Simulation summary

Q: What does DFT (PBE) give for Al2NP (P-4m2) (+2.4% biaxial strain in the (110) plane) (remark: without LO-TO splitting)?
A: The highest zone-center phonon frequency is 490 cm⁻¹.

Task: estimate the DFT (PBEsol) result for cubic perovskite BaMoO3 (Pm-3m) (+3% biaxial strain in the (110) plane, other dimensions held).
Answer: density of states within about 0.2 eV of the Fermi level 0.403 states/eV per atom, energy relative to the unstrained cell 28.85 meV/atom and mean in-plane stress, positive in tension 11.55 GPa

Q: What does DFT-LDA give for FeLiNO4 (Pnma) (remark: not the ground state)?
A: The largest spin moment on one atom is 3.520 μB.

Q: What does CHGNet 0.3.0 (machine-learned potential) give for Ta3Ti2HfN6 (Pmm2) (+1.5% uniaxial strain along [001])?
A: The energy relative to the unstrained cell is 0.647 meV/atom and the uniaxial stress, positive in tension is 1.321 GPa.

Q: What does r2SCAN meta-GGA give for TaWMoP3 (Amm2)?
A: The volume is 14.9 Å³ per atom.

Q: What does DFT-LDA give for ZrTiO4 (Cmmm) (+1.5% uniaxial strain along [001], other dimensions held)?
A: The energy relative to the unstrained cell is 3.756 meV/atom and the uniaxial stress, positive in tension is 7.015 GPa.

Q: What does HSE06@PBE give for GeSi5N8 (Pm) (+1.2% biaxial strain in the (010) plane)?
A: The computed smallest direct gap is 5.438 eV.

Task: estimate the BLYP result for Sr2BaCl6 (P-6) (-1.5% biaxial strain in the (0001) plane).
Answer: mean electron effective mass 0.59 electron masses

Q: What does DFT-LDA give for Ga4AlP2As3 (R3m)?
A: The hole mass (harmonic mean over directions) is 0.155 m_e.

Q: What does MACE-MPA-0 (machine-learned potential) give for HfMgCaGe2 (Cmmm)?
A: The bulk modulus is 79 GPa.

Task: estimate the DFT (PBEsol) result for InScO3 (C2/m).
Answer: mean electron effective mass 0.41 electron masses

Q: What does DFT (PBEsol) give for cubic Ni4N (+1% biaxial strain in the (110) plane, other dimensions held)?
A: The density of states within about 0.2 eV of the Fermi level is 1.557 states/eV per atom, the spin polarisation near the Fermi level is -50.14 %, the largest spin moment on one atom is 0.677 μB, the energy relative to the unstrained cell is 2.511 meV/atom and the mean in-plane stress, positive in tension is 4.931 GPa.

Task: estimate the DFT-LDA result for ZrCrCN (P4/mmm).
Answer: net magnetic moment 0.46 μB per atom

Task: estimate the rSCAN result for PbSi3Ge4 (P3m1) (remark: doubtful: it includes the strain energy of another functional's geometry).
Answer: formation energy 0.19 eV per atom

Task: estimate the r2SCAN meta-GGA result for SnGe4Te5 (Cm) (+2.4% biaxial strain in the (001) plane).
Answer: energy relative to the unstrained cell 8.078 meV/atom and mean in-plane stress, positive in tension 1.838 GPa

Q: What does r2SCAN+rVV10 give for L21 TiRh2Mn?
A: The net magnetic moment is 1.23 μB per atom.

Task: estimate the rigid-ion Morse (force field) result for GeSiO4 (C2) (C2 order with 75% unlike pairs).
Answer: volume 17.6 Å³ per atom

Task: estimate the MS2 result for GeSi3 (C2/m) (at 2 GPa).
Answer: computed band gap 0.90 eV

Q: What does DFT (PBEsol) give for ZnMn3F8 (P-42m) (+2.4% uniaxial strain along [001], other dimensions held)?
A: The mean distance to the nearest neighbour is 2.063 Å, the shortest distance from Mn to its first shell of neighbours is 2.136 Å and the longest distance from Mn to its first shell of neighbours is 2.411 Å.

Q: What does DFT-LDA give for Sn2Cu3Ni3 (Pm)?
A: The volume is 12.6 Å³ per atom.

Task: estimate the WC result for CdNa (Pmmn) (+2.4% uniaxial strain along [100]).
Answer: density of states within about 0.2 eV of the Fermi level 0.401 states/eV per atom, energy relative to the unstrained cell 1.829 meV/atom and uniaxial stress, positive in tension 0.867 GPa

Task: estimate the RPBE result for a sheet of NiTe (+1.2% biaxial strain in its plane).
Answer: work function 4.36 eV

Q: What does DFT (PBEsol) give for Cd4TiCaSb4 (P2/m) (-1.2% uniaxial strain along [010])?
A: The net magnetic moment is 0.18 μB per atom.

Task: estimate the r2SCAN meta-GGA result for Al2GaBAs4 (Cm) (remark: doubtful: it includes the strain energy of another functional's geometry).
Answer: formation energy -0.29 eV per atom